Calculated properties

RPBE on r2SCAN geometries gives Na_W substitutional defect in amorphous W50Si20N30 (mean across local environments, one per site) (remark: not checked against measurements; a learned potential made the glass; some hops differ from the host atom's; only 1 site gave a value; sites were chosen for an easy hop of the host's atom) an activation energy of the vacancy hop relative to W's own (barrier difference less binding) of -1.08 eV.
RPBE on r2SCAN geometries predicts that Nb_W substitutional defect in amorphous Ni55W45 (mean across local environments, one per site) (remark: the same calculation in r2SCAN missed its lab check; a learned potential made the glass; only 1 site gave a value; sites were chosen for an easy hop of the host's atom) has an activation energy of the vacancy hop relative to W's own (barrier difference less binding) of -0.37 eV.